Compound & Symmetry & Case & Method & Result \\
\hline
trigonal SnSi₅ & No. 156 & - & r2SCAN & density of states within about 0.4 eV of the Fermi energy 0.082 states/eV per atom \\
Nb4NiP & P4/mcc & neutral O interstitial, 24-atom cell & HISS & density of states within about 0.4 eV of the Fermi energy 0.526 states/eV per atom \\
tetragonal PtRhYSi₂ & No. 119 & - & HSEsol & density of states within about 0.4 eV of the Fermi energy 0.393 states/eV per atom \\
tetragonal Ni₃Pt₂Fe₄Mn & No. 99 & Cu at the Ni position (CuNi) (site 3 of 3), 6.67% Cu-doped & r²SCAN+rVV10 & density of states within about 0.4 eV of the Fermi energy 0.652 states/eV per atom; spin polarization ratio near the Fermi energy -57.72 %; net μ_spin per cell 94.52 Bohr magnetons; largest local spin magnetic moment μ_spin 3.715 Bohr magnetons \\
Y2Sc2Sb3Te & Cmmm & - & r2SCAN & density of states within about 0.4 eV of the Fermi energy 0.345 states/eV per atom; mixing enthalpy with respect to Cmmm Sc₄Sb₃Te and Cmmm Y₄Sb₃Te 33.16 meV per atom \\
orthorhombic Ga₃Ir₄ScLa₂ & No. 21 & Y at the La position (YLa), 1 out of 6 & HSE06 & density of states within about 0.4 eV of the Fermi energy 0.414 states/eV per atom \\
Y2CuNi3Ge4 & P-4m2 & neutral Ge vacancy (site 2 of 3), 30-atom cell & HISS & density of states within about 0.4 eV of the Fermi energy 0.344 states/eV per atom \\
monoclinic ZnSnBaSb₂ & No. 9 & - & r²SCAN+SOC & density of states within about 0.4 eV of the Fermi energy 0.120 states/eV per atom \\
trigonal NbZr₂Hf₂S₁₀ & No. 156 & P at the S position (PS) (site 4 of 10), 1 out of 30 & r2SCAN & density of states within about 0.4 eV of the Fermi energy 0.271 states/eV per atom \\
monoclinic Ga₂Sr₃GeSi & No. 5 & - & BEEF-vdW & density of states within about 0.4 eV of the Fermi energy 0.310 states/eV per atom \\
hexagonal Sn₂Al₃RuSc₃ & No. 189 & Hf at the Sc position (HfSc), 1 out of 9 & r²SCAN+SOC & density of states within about 0.4 eV of the Fermi energy 0.281 states/eV per atom \\
hexagonal Ag₂Ti & No. 191 & - & vdW-DF2 & density of states within about 0.4 eV of the Fermi energy 0.870 states/eV per atom \\